Simulation summary

compound & system & method & remark & result \\
\hline
hydroxylated monoclinic HfO2(-111), with 2.3 terminal OH and 2.3 bridging OH per nm² & Cl atom (in CH3Cl2Si; bonded to Si; accepting an H bond from O) of reacted SiMeCl3 (split into CH3Cl2Si (on Hf and O) and Cl (on Hf)), coverage 0.76 per nm² & r2SCAN+rVV10 & other products may be lower & length of the Cl–Si bond 2.08 Å; accepted H-bond length (H···acceptor, O donor) 2.38 Å; height above the topmost non-hydrogen atom of the adsorbate-free surface 2.1 Å \\
pristine TiN(100) & Cl atom (bonded to Si, and to Ti of the surface; one of 2 alike) of intact adsorbed SiMe2Cl2, at a coverage of 0.86/nm² & r2SCAN+rVV10 & partly dissociated, with a bond stretched by over 18%; at best metastable, as a reacted form is lower & length of the Cl–Si bond 2.43 Å; chlorine–titanium bond distance to the surface 2.51 Å; height above the topmost non-hydrogen atom of the adsorbate-free surface 2.4 Å \\
hydroxylated m-ZrO$_{2}$($\bar{1}$11) at a bridging OH coverage of 4.5 nm⁻² & Cl atom (bonded to Si, and to Zr of the surface; accepting an H bond from O) of intact adsorbed SiH2Cl2, at a coverage of 0.75/nm² & r2SCAN+rVV10 & at best metastable, as a reacted form is lower; a bond of the surface opens & length of the Cl–Si bond 2.37 Å; chlorine–zirconium bond distance to the surface 2.83 Å; accepted H-bond length (H···acceptor, O donor) 2.31 Å; height above the topmost non-hydrogen atom of the adsorbate-free surface 1.1 Å \\
bare TiO$_{2}$ anatase (101) surface & Cl atom (bonded to Si, and to Ti of the surface; one of 2 alike) of intact adsorbed SiHCl3, at a coverage of 0.86/nm² & r2SCAN+rVV10 & at best metastable, as a reacted form is lower & length of the Cl–Si bond 2.05 Å; chlorine–titanium bond distance to the surface 2.97 Å; height above the topmost non-hydrogen atom of the adsorbate-free surface 1.9 Å \\
bare W(110) & Cl atom (bonded to Si) of intact adsorbed Si(nPr)Cl3, coverage 0.88 per nm² & r2SCAN+rVV10 & at best metastable, as a reacted form is lower & length of the Cl–Si bond 2.04 Å; height above the topmost non-hydrogen atom of the adsorbate-free surface 5.6 Å \\